Computed values

Q: What does DFT (r2SCAN) give for Hf5Ru4Pd (P4/mmm, tetragonal)?
A: The plasma frequency is 4.04 eV, the rms Fermi velocity is 4.80 ×10⁵ m/s, the resistivity times mean free path is 15.6 ×10⁻¹⁶ Ω m², the lowest plasma frequency is 3.95 eV, the highest plasma frequency is 4.22 eV and the resistivity times mean free path along best axis is 13.9 ×10⁻¹⁶ Ω m².

Q: What does r2SCAN+rVV10 shifted to the HSE06 gap give for C24H12B2N4O4 (P-1, triclinic)?
A: The refractive index at long wavelengths is 2.14, the electronic permittivity is 4.56, the refractive index at 589 nm is 3.22, the birefringence at long wavelengths is 1.075, the birefringence at 589 nm is 3.318 and the onset of direct absorption at 1 per μm is 1.49 eV.